Calculated properties

Crystal; Case; Theory; Remark; Electronic reaction energy [eV]; Reaction free energy with each gas at 1 bar (200 °C) [eV]; Reaction free energy with each gas at 1 bar (300 °C) [eV]; Reaction free energy with each gas at 1 bar (400 °C) [eV]
MoO₂Cl₂(g) + 3 CH₃OH(g) → Mo(s) + 3 HCHO(g) + 2 HCl(g) + 2 H₂O(g); -; rev-vdW-DF2; this method missed its lab check, putting depositions too far uphill; 4.00; 1.64; 1.24; 0.84
reaction Ir(Me-amd)(CO)2(g) + 1/2 O3(g) → Ir(s) + CH3NC(CH3)NCH2(g) + 2 CO(g) + 1/2 O2(g) + 1/2 H2O(g); Me-amd: N,N'-dimethylacetamidinate; optB88-vdW//rev-vdW-DF2; this method missed its lab check, putting depositions too far uphill; 0.68; -1.20; -1.55; -1.90
reaction Ru(CH2CHCHCH2)(PhEt)(g) + 16 O2(g) → Ru(s) + 12 CO2(g) + 8 H2O(g); PhEt: ethylbenzene; rev-vdW-DF2; this method missed its lab check, putting depositions too far uphill; -66.89; -68.23; -68.59; -68.97
reaction Rh(cod)Cp(g) + 1/4 CH3CH2OH(g) → Rh(s) + cod(g) + CpH(g) + 1/4 CH2CO(g); cod: 1,5-cyclooctadiene; rev-vdW-DF2; this method missed its lab check, putting depositions too far uphill; 0.80; -0.18; -0.38; -0.56